Simulation summary

hcp-Ru(0001)/CsCl-type-RuAl(110) interface, bottom → top, 10:5 surface cells, ε_max = 2.5%, close-packed rows ∥ by PBEsol + Landauer transport (remark: the same calculation in r2SCAN missed its lab check on sharp joins of pure metals; an idealized interface) -> RA product 1.10 fΩ m², average probability that an electron coming from the lower Ru is reflected 66.1 %, average reflection probability of electrons arriving from the overlying RuAl 58.4 %, area-normalized Landauer conductance 0.5668 ×10¹⁵ S/m²
gas-phase dissociative ionization e⁻ + C7F8 → C7F7 (SMILES F[C](F)c1c(F)c(F)c(F)c(F)c1F) + F⁺ + 2 e⁻, parent molecule: octafluorotoluene by PBE0-D3(BJ)//ωB97X-D3(BJ) -> minimum energy thermochemically required for the reaction at 0 K 22.24 eV
the gas-phase dissociative electron attachment e⁻ + WF5(NCO) → WF4(NCO) + F⁻ by PBE0-D3(BJ)//ωB97X-D3(BJ) (remark: not checked against measurements) -> minimum energy thermochemically required for the reaction at 0 K 1.55 eV
amorphous In-Ga mixed oxide with a molar In-to-Ga ratio of 1:1, O atom (neighbours Ga at 1.83 Å (which has 4 O), Ga at 1.87 Å (4 O), In at 2.09 Å (5 O)), sample 3, generated by quenching, no defect introduced by r2SCAN (remark: not checked against measurements; a learned potential made the glass) -> initial-state O 1s core-level binding energy shift relative to the O average in the defect-free film 0.20 eV